## SmOs2B2 in No. 70
r²SCAN results
Vzz(Os): 32.6 ×10²¹ V/m²
Os quadrupolar asymmetry parameter ηQ: 0.60
size of the Os NMR quadrupolar coupling CQ: 678 MHz
highest Os NQR frequency: 359 MHz

## Ba6Au2HI3 in No. 12
r2SCAN+rVV10 results
Vzz(Au): -2.62 ×10²¹ V/m²
Au quadrupolar asymmetry parameter ηQ: 0.15
size of the Au NMR quadrupolar coupling CQ: 34.7 MHz
highest Au NQR frequency: 17.4 MHz